DFT results

r2SCAN+U gives the (0001) face of NiGeTeO$_6$ (P$\bar{3}$1c, No. 163) a surface formation energy of 0.82 J/m^2.
r2SCAN+U predicts that the (11$\bar{2}$3) face of manganese orthotellurate (Mn$_3$TeO$_6$) (R$\bar{3}$, No. 148) (remark: may be polar) has a surface formation energy of 0.94 J/m^2.
r²SCAN predicts that the (001) face of YB$_2$C$_2$ (P4/mbm, No. 127) has a surface formation energy of 1.77 J/m^2.
r2SCAN+rVV10 predicts that the (102) face of AgCuZnSnTe$_4$ (I$\bar{4}$, No. 82) (remark: may be polar) has a surface formation energy of 0.49 J/m^2.
r2SCAN+rVV10 predicts that the (101) face of CaAu (Cmcm, No. 63) has a surface formation energy of 0.85 J/m^2.
r²SCAN gives the (01-12) surface of Ca8Pt7TiF48 (R-3) a surface formation energy of 0.37 J/m^2.
r²SCAN predicts that the (010) face of ZrV$_{47}$N$_{24}$ (Cm, No. 8) has a surface formation energy of 2.98 J/m^2.
r2SCAN+rVV10 predicts that the (111) face of Cu$_2$ZnSiTeS$_3$ (Cm, No. 8) has a surface formation energy of 0.62 J/m^2.